one molecule of O2 on a suspended single-layer h-BN nanosheet with a V6 pore (one hexagon removed) whose 6 edge atoms are each decorated with one H by r2SCAN+rVV10 (remark: the molecule can also react with the sheet) -> zero-point correction to the energy relative to the free gas (at the transition state for passing through) 0.036 eV
one H2 molecule on free-standing graphene with a 21.8° tilt boundary of pentagons and heptagons by r2SCAN+rVV10 -> zero-point correction to the energy relative to the free gas (at the transition state for passing through) 0.443 eV
one Ar atom on free-standing graphene with a six-atom hole (one ring) whose 6 rim atoms are replaced by N by r2SCAN+rVV10 -> zero-point correction to the energy relative to the free gas (at the transition state for passing through) 0.024 eV
single He atom on a freestanding h-BN monolayer with one B vacancy by r2SCAN+rVV10 -> zero-point correction to the energy relative to the free gas (at the transition state for passing through) 0.079 eV
lone CO2 molecule on a substrate-free, pristine SiO2 sheet with the hexagonal bilayer structure by r2SCAN+rVV10 -> zero-point correction to the energy relative to the free gas (at the transition state for passing through) 0.045 eV
one H2O molecule on free-standing pristine monolayer InSe by r2SCAN+rVV10 (remark: bonds of the sheet break open) -> zero-point correction to the energy relative to the free gas (at the transition state for passing through) 0.051 eV
one Ne atom on free-standing monolayer 1H-MoS2 with O in place of one S of the upper face by r2SCAN+rVV10 (remark: bonds of the sheet break open; new bonds form within the sheet) -> zero-point correction to the energy relative to the free gas (at the transition state for passing through) 0.039 eV
one Ar atom on free-standing pristine monolayer 1H-MoSe2 by r2SCAN+rVV10 -> zero-point correction to the energy relative to the free gas (at the transition state for passing through) 0.053 eV